Calculated properties

formula & symmetry & functional & remark & result \\
\hline
NaAg3O4 & P2_1/c & DFT (r2SCAN) & - & volume 13.2 Å³/atom \\
Ba3O2 & I4_1md & r²SCAN+rVV10 & with most of the surface rearranged & elongation of the equilibrium shape 1.21; flatness of the equilibrium shape 1; share of the equilibrium shape on its main form of face 36 %; mean surface energy of the equilibrium shape 0.37 J/m²; formation energy of a 5 nm particle -2.075 eV per atom; sphericity of the equilibrium shape 0.96 \\
LiCuBeSnS4 & I-4 & DD-r²SCANH with spin-orbit coupling & - & theoretical band gap 2.52 eV \\
ZrTa2Si2C2 & R-3m & DFT (r2SCAN) & - & theoretical band gap 0.00 eV \\